Computed values

PBE0-D3(BJ)//ωB97X-D3(BJ) gives the gas-phase dissociative ionization e⁻ + W(NtBu)2(NMe2)2 → W(NtBu)(NMe2)2⁺ + NtBu + 2 e⁻ (remark: not checked against measurements) a thermodynamic threshold energy at 0 K of 10.93 eV.